Within r²SCAN+rVV10, the band of the antisymmetric C-H stretch of CH2 bonded to C and N (the lower in wavenumber of 2 such; one mode per cell) at the reacting site after the step Hf(NEtMe)4 → Hf(NEtMe)3* + NEtMe* on clean silicon (100) surface with p(2×2) dimer buckling (cell area 1.2 nm²) (remark: the product may have lower forms) is found to have a mean internuclear distance r of the bonds taking part in the stretch of 1.105 Å and a Cartesian IFC between the bonded atoms in the bond direction of 26.8 eV/Å². Within DFT (PBEsol), the band of the Hf-N stretch of N bonded to two C and Hf (mixed with the skeletal bend at N bonded to two C and Hf; one mode per cell) at the reacting site after the step O-H* + O-Hf(C5H5)(NMe2)2* → (O)2Hf(C5H5)(NMe2)* + HNMe2 (earlier: HfCp(NMe2)3 binds at O-H and loses NMe2 as HNMe2) on amorphous SiO2 with 4.1 OH per nm² (1.5 nm² cell) (remark: one small patch, and a learned potential made the glass; the product may have lower forms) is found to have a mean internuclear distance r of the bonds taking part in the stretch of 2.081 Å.